{"formula": "niobium nickel silicide Nb3NiSi3", "sg": "Immm, No. 71", "case": "temperature: 1600", "xc": "PET-MAD", "CTE anisotropy Δα (max − min over a, b and c) between 300 K and 1600 K, from MD using a universal MLIP [ppm/°C]": 4.9}